DFT results

Ga-Zn-O in the amorphous phase (Ga:Zn at. ratio 2:1), H atom (neighbours Ga at 1.54 Å (which has 3 O); nearest O at 2.80 and 2.87 Å) at interstitial H (charge -1; as H on metal; nearest metals Ga at 1.5 Å, Ga at 3.3 Å, Zn at 3.3 Å, Ga at 3.3 Å and Ga at 3.4 Å)
functional: LAK on r²SCAN geometries
remark: such values missed their lab check, which had only other elements; a learned potential made the glass; usually not the lowest form at this charge; includes a lasting rearrangement of the glass
C_Q(²H): 0.082 MHz
asymmetry parameter η of the electric field gradient tensor: 0.04